RPBE run on NbPd₆Zn intermetallic (P4/mmm), (001) slab finished: DFT-RPBE adsorption energy E_ads of H = -0.11 eV
RPBE run on yttrium zirconium nitride (YZr₃N₄) (Cmmm), (021) slab, slab: large finished: DFT-RPBE adsorption energy E_ads of H = -0.09 eV, RPBE-calculated adsorption energy E_ads for OH = -1.338 eV, relative adsorption energy Ead(H) − Ead(OH) at the RPBE level = 1.25 eV
RPBE run on Ta2Fe3Ga (P63/mmc), (0001) surface, slab: large finished: DFT-RPBE adsorption energy E_ads of H = -0.71 eV, RPBE-calculated adsorption energy E_ads for CH₃ = 0.16 eV, relative adsorption energy Ead(H) − Ead(CH₃) at the RPBE level = -0.88 eV
RPBE run on Ti2NbSn (Fm-3m), (110) surface, slab: large finished: DFT-RPBE adsorption energy E_ads of H = -1.015 eV
RPBE run on Ni₂LaAsN (112) (Cmcm) finished: DFT-RPBE adsorption energy E_ads of H = -0.40 eV
RPBE run on TaMnAl intermetallic (Imma), (011) slab finished: DFT-RPBE adsorption energy E_ads of H = -0.77 eV, DFT-RPBE adsorption energy E_ads of S = -2.71 eV, ΔE_H* − ΔE_S* (RPBE) = 1.94 eV
RPBE run on LaTi₂Ir₂ intermetallic (I4/mmm), (001) slab finished: DFT-RPBE adsorption energy E_ads of H = -0.643 eV
RPBE run on L12 Ni₃Mn (111) (Pm-3m) finished: DFT-RPBE adsorption energy E_ads of H = -0.49 eV, RPBE-calculated adsorption energy E_ads for OH = -0.13 eV, relative adsorption energy Ead(H) − Ead(OH) at the RPBE level = -0.37 eV
RPBE run on CuHfSiAs (001) (P4/nmm) finished: DFT-RPBE adsorption energy E_ads of H = -0.37 eV, RPBE-calculated adsorption energy E_ads for CH₃ = 0.45 eV, relative adsorption energy Ead(H) − Ead(CH₃) at the RPBE level = -0.82 eV
RPBE run on CeNi₃In₆ intermetallic (Pmmn), (001) slab finished: DFT-RPBE adsorption energy E_ads of H = -0.32 eV, DFT-RPBE adsorption energy E_ads of S = -2.30 eV, ΔE_H* − ΔE_S* (RPBE) = 1.98 eV
RPBE run on niobium palladium boride (NbPdB) (Cmcm), (010) slab finished: DFT-RPBE adsorption energy E_ads of H = -0.26 eV, RPBE-calculated adsorption energy E_ads for OH = 0.16 eV, relative adsorption energy Ead(H) − Ead(OH) at the RPBE level = -0.41 eV
RPBE run on PrNi2Bi2 (P4/nmm), (112) surface finished: DFT-RPBE adsorption energy E_ads of H = -0.212 eV, RPBE-calculated adsorption energy E_ads for CO = -1.46 eV, relative adsorption energy Ead(H) − Ead(CO) at the RPBE level = 1.25 eV